1. tetragonal Ru-Al-Ga compound Ru2AlGa in P4/mmm: DFT (LDA) cell volume per atom 13.0 Å3/atom